crystal  space group  case  method  remark  result
AlB2N2P  I-4m2, tetragonal  5 GPa  DFT (r2SCAN)  -  lowest optical phonon at the zone centre (negative if imaginary) 290.2 cm⁻¹; mean lattice thermal conductivity at 300 K 70.35 W/(m K); lattice thermal conductivity across the c axis at 300 K 80.18 W/(m K); mean lattice thermal conductivity at 300 K with a single isotope of each element 72.60 W/(m K)
In4HgP4Se  R3m, rhombohedral  -  PET-OMat-S (machine-learned potential)  -  lowest optical phonon at the zone centre (negative if imaginary) 22.01 cm⁻¹
cinnabar-phase cadmium telluride  -  -  HISS  -  lowest optical phonon at the zone centre (negative if imaginary) 26.63 cm⁻¹
iridium(IV) sulfide  P42/mnm, tetragonal  -  PET-MAD-S 1.6 (machine-learned potential)  -  lowest optical phonon at the zone centre (negative if imaginary) -120.3 cm⁻¹
orthorhombic tridymite (SiO2)  C2221  -3% uniaxial strain along [001]  DFT-PBEsol  -  lowest optical phonon at the zone centre (negative if imaginary) 50.48 cm⁻¹
Cu3CsS2  C2/m, monoclinic  -  DFT (r2SCAN)  -  lowest optical phonon at the zone centre (negative if imaginary) 25.21 cm⁻¹
luzonite Cu3AsS4  -  -  DFT (LDA)  -  lowest optical phonon at the zone centre (negative if imaginary) 81.22 cm⁻¹
ScGeIO6  P312, trigonal  -  WC  doubtful: it relaxed to a cell whose proportions differ from the given one's by over 8%  lowest optical phonon at the zone centre (negative if imaginary) 47.26 cm⁻¹
NiWF6  R-3  -  DFT-PBEsol  -  lowest optical phonon at the zone centre (negative if imaginary) 112.9 cm⁻¹
ordered Cd0.6Mg0.4Se0.2Te0.8  I-4m2, tetragonal  1 GPa  DFT-PBEsol  -  lowest optical phonon at the zone centre (negative if imaginary) 28.54 cm⁻¹
SnPb4Te5  Immm, orthorhombic  -  PET-OMAD-S (machine-learned potential)  -  lowest optical phonon at the zone centre (negative if imaginary) 22.88 cm⁻¹
Bi4YLa3  Cmmm, orthorhombic  -  DFT (r2SCAN)  -  lowest optical phonon at the zone centre (negative if imaginary) 48.51 cm⁻¹
BeCdSSe  Pmn21, orthorhombic  +0.8% biaxial strain parallel to (001)  DFT (r2SCAN)  -  lowest optical phonon at the zone centre (negative if imaginary) 47.65 cm⁻¹; mean electronic relative permittivity 5.621; long-wavelength refractive index (mean over directions) 2.371
LiS8  P-1  at 6 GPa  r²SCAN+D3(BJ)  -  lowest optical phonon at the zone centre (negative if imaginary) 63.45 cm⁻¹
Zn3SeTe2  Imm2, orthorhombic  -  DFT-PBEsol  -  lowest optical phonon at the zone centre (negative if imaginary) 53.54 cm⁻¹
Ag2AuPd5  P2/m, monoclinic  -  hybrid DFT (HSE06)  -  lowest optical phonon at the zone centre (negative if imaginary) 55.08 cm⁻¹